{"compound": "V_O defect in amorphous In-Zn oxide, In/Zn = 1/1", "method": "hybrid DFT (HSE06)", "remark": "a learned potential made the glass; not checked against measurements", "standard deviation over samples of the long-range migration barrier from the deepest site (charge +2) [eV]": 0.13}